Simulation summary

DFT-r2SCAN run on AlN [P6_3mc], WZ, [10-11] tension, other σij = 0 (remark: this method missed its lab check) finished: theoretical tensile strength, taken at the first true-stress peak = 46.5 GPa, ideal strength to Young's modulus ratio = 0.147